Calculated properties

CuIn (Pnma), (210) surface by RPBE -> surface energy 0.4 J/m2
ScTaN₂ (101̄4) (#166), slab: large by BEEF-vdW, on RPBE's structures -> energy of adsorption E_ad of oxygen at the BEEF-vdW level -1.50 eV